Calculated properties

Within PBEsol, randomly distributed N_Si substitutional defects in titanium monosilicide (space group No. 62) (6.2 per 100 lattice sites, or 12% of the Si sites) (remark: many defects may have changed form on relaxing) is found to have a shortest distance from N to the nearest N of 2.86 Å, a shortest distance from N to the nearest Si of 2.76 Å, a shortest distance from N to the nearest Ti of 1.89 Å, a shortest distance from Si to the nearest Si of 2.33 Å, a shortest distance from Si to the nearest Ti of 2.42 Å and a shortest distance from Ti to the nearest Ti of 2.77 Å.